Calculated properties

With PET-OMat-S (machine-learned potential), we obtain for monoclinic Y2Co2RhPb (space group C2/m) (remark: without LO-TO splitting) a highest-frequency Γ mode without LO–TO splitting of 263 cm^-1.
Calculations on triclinic Li2HgBr2I2 (space group P1) with HSE06 (remark: without LO-TO splitting) yield a highest-frequency Γ mode without LO–TO splitting of 331 cm^-1.
Calculations on rhombohedral LaNiCu2 (space group R3m) with PBEsol (remark: without LO-TO splitting) yield a highest-frequency Γ mode without LO–TO splitting of 252 cm^-1.
With MACE-MPA-0 (machine-learned potential), we obtain for tetragonal Co4Pt5 (space group I4/mmm) (remark: without LO-TO splitting) a highest-frequency Γ mode without LO–TO splitting of 190 cm^-1.
Calculations on hexagonal Ti6CSb2 (space group P-62m) with PBEsol (remark: without LO-TO splitting) yield a highest-frequency Γ mode without LO–TO splitting of 494 cm^-1.
Calculations on orthorhombic SnGeSi4 (space group Imm2) (1 GPa) with PBEsol (remark: without LO-TO splitting) yield a highest-frequency Γ mode without LO–TO splitting of 466 cm^-1.
With MACE-MPA-0 (machine-learned potential), we obtain for monoclinic ZnPt2Si2 (space group C2/m) (remark: without LO-TO splitting) a highest-frequency Γ mode without LO–TO splitting of 389 cm^-1.
With MACE-MPA-0 (machine-learned potential), we obtain for cubic TaGe (space group Fm-3m) (remark: without LO-TO splitting) a highest-frequency Γ mode without LO–TO splitting of 194 cm^-1.
Calculations on tetragonal NiPdSn (space group I4/mmm) with MACE-MPA-0 (machine-learned potential) (remark: without LO-TO splitting) yield a highest-frequency Γ mode without LO–TO splitting of 197 cm^-1.
With r2SCAN, we obtain for tetragonal AgPtCu (space group P4/nmm) (remark: without LO-TO splitting) a highest-frequency Γ mode without LO–TO splitting of 235 cm^-1.
Calculations on D022 TaAl3 (space group I4/mmm) with PET-OMat-S (machine-learned potential) (remark: without LO-TO splitting) yield a highest-frequency Γ mode without LO–TO splitting of 348 cm^-1.
Calculations on monoclinic MoAs2 (space group C2/m) with r2SCAN (remark: without LO-TO splitting) yield a highest-frequency Γ mode without LO–TO splitting of 303 cm^-1.
Calculations on tetragonal PtPdPb4 (space group P4/mmm) with PET-OMAD-S (machine-learned potential) (remark: without LO-TO splitting) yield a highest-frequency Γ mode without LO–TO splitting of 114 cm^-1.
With r2SCAN, we obtain for cubic Mn2RuSn (space group F-43m) (remark: without LO-TO splitting) a highest-frequency Γ mode without LO–TO splitting of 238 cm^-1.
Calculations on tetragonal Pt2Si (space group I4/mmm) with r2SCAN (remark: without LO-TO splitting) yield a highest-frequency Γ mode without LO–TO splitting of 333 cm^-1.
With MACE-MPA-0 (machine-learned potential), we obtain for trigonal CsNaMoCl6 (space group P312) (remark: without LO-TO splitting) a highest-frequency Γ mode without LO–TO splitting of 305 cm^-1.